DFT results

compound & system & method & remark & log10 k for the surface reaction of the adsorbed reactant (k in s⁻¹, 100 °C) & log10 k for the surface reaction of the adsorbed reactant (k in s⁻¹, 200 °C) & log10 k for the surface reaction of the adsorbed reactant (k in s⁻¹, 300 °C) & log10 k for the surface reaction of the adsorbed reactant (k in s⁻¹, 400 °C) \\
\hline
(101)-oriented alpha-cristobalite SiO$_2$ with a silanol number of 4.9 OH/nm2 (all single silanols) & reaction Sn-O-H* + Ti(OMe)4 → Sn-O-Ti(OMe)3* + MeOH (next cycle's ligand exchange; following O-H* + SnCl4 → O-SnCl3* + HCl and then O-SnCl3* + H2O → O-SnCl2(OH)* + HCl and then O-SnCl2(OH)* + H2O → O-SnCl(OH)2* + HCl and then O-SnCl(OH)2* + H2O → O-Sn(OH)3* + HCl; the grafted Sn is bonded to one O and one OH of the surface), 1.63 nm² cell & transition-state theory on rev-vdW-DF2//r2SCAN+rVV10 & r2SCAN+rVV10 missed its lab check on barriers; a lower path may exist; other bonds change too; the products lie above the transition state; the starting surface has a lower form & 3.5 & 5.4 & 6.6 & 7.5 \\